cubic AlN (space group No. 216), at 3 GPa; PET-MAD-S 1.6 (machine-learned potential); H − H_WZ 13.23 meV per atom
B8 MgTe, at 3 GPa; PBE; H − H_WZ -86.65 meV per atom